DFT results

Q: What does HSE06@PBE give for RbAlO2 [Pna21]?
A: The calculated direct band gap is 5.369 eV.

Task: estimate the PBEsol result for potassium iodide (KI) [Fm$\bar{3}$m, No. 225] (-1% uniaxial strain along [110]).
Answer: calculated direct band gap 3.844 eV
Experiment gives unstrained KI (B1 (NaCl-type), Fm-3m) a band gap of 6.2 eV.

Task: estimate the HSE06@PBE result for GeSiN2O [Cc] (+0.5% biaxial strain in the (001) plane).
Answer: calculated direct band gap 5.336 eV

Q: What does GW (G0W0@PBE) give for AlYN$_2$ [P4/mmm, No. 123]?
A: The calculated direct band gap is 1.196 eV.

Task: estimate the PBE result for SnZr$_2$Pb$_3$O$_9$ [P4mm, No. 99].
Answer: calculated direct band gap 2.552 eV

Task: estimate the HSE06 result for ordered SnS$_{0.5}$Se$_{0.5}$ [Pmn2$_1$, No. 31] (at 1.5 GPa).
Answer: calculated direct band gap 1.229 eV

Q: What does HSE06@PBE give for yttrium orthoaluminate (YAlO$_3$) [R32, No. 155] (-1% uniaxial strain along [0001])?
A: The calculated direct band gap is 6.060 eV.

Task: estimate the GW (G0W0@PBE) result for SnGeS2 [Pmc21].
Answer: calculated direct band gap 1.590 eV